Computed values

Compound & Symmetry & Method & Phonon thermal conductivity at T = 300 K (Slack model) [W/m-K] & measured \\
\hline
MgZn$_{4}$S$_{5}$ & I$\bar{4}$ & Slack's formula on r²SCAN+rVV10's elastic constants & 3.1 & - \\
zircon-type TaBO$_{4}$ & - & Slack's formula on r²SCAN's elastic constants & 29.2 & - \\
cubic BAs & F$\bar{4}$3m & Slack's formula on r²SCAN+rVV10's elastic constants & 216.1 & thermal conductivity = 1260 W/(m K) (zincblende, single crystal, 298 K, isotopically pure 10B, highest of many spots, time-domain thermoreflectance) \\
LaAcAl$_{2}$O$_{6}$ & P4/mmm & Slack's formula on r²SCAN's elastic constants & 33.4 & - \\
Tl2Ba2Mg11Sb2F34 & P-1 & Slack's formula on r²SCAN's elastic constants & 1.4 & - \\
LiGaGe2Si5As2 & P31m & Slack's formula on r²SCAN+rVV10's elastic constants & 1.7 & - \\
Li3Ag5Si4P8 & P2 & Slack's formula on r²SCAN's elastic constants & 2.6 & - \\
CsScBr$_{4}$ & P2$_{1}$/c & Slack's formula on r²SCAN's elastic constants & 0.3 & - \\
CuCdMnPtO$_{6}$ & Pmma & Slack's formula on r²SCAN+rVV10's elastic constants & 2.9 & - \\
SiTe$_{2}$O$_{8}$ & P$\bar{1}$ & Slack's formula on r²SCAN's elastic constants & 20.0 & - \\
ZnThN2 & R-3m & Slack's formula on r²SCAN's elastic constants & 3.0 & - \\
Ga$_{2}$AlN$_{3}$ & P3m1 & Slack's formula on r²SCAN's elastic constants & 10.9 & - \\
Li2YScC2 & R3m & Slack's formula on r²SCAN's elastic constants & 13.6 & - \\
SrCaB$_{12}$O$_{8}$N$_{8}$ & C2 & Slack's formula on r²SCAN's elastic constants & 1.8 & - \\
BePt4S5 & I-4m2 & Slack's formula on r²SCAN's elastic constants & 1.8 & - \\
BaSrHgGe & F$\bar{4}$3m & Slack's formula on r²SCAN's elastic constants & 6.2 & - \\
zircon-type YAsO$_{4}$ & - & Slack's formula on r²SCAN's elastic constants & 5.9 & - \\
Bi4Ti3O12 & I-43d & Slack's formula on r²SCAN's elastic constants & 2.0 & - \\
CuRhO$_{2}$ & P6$_{3}$/mmc & Slack's formula on r²SCAN+U's elastic constants & 2.4 & - \\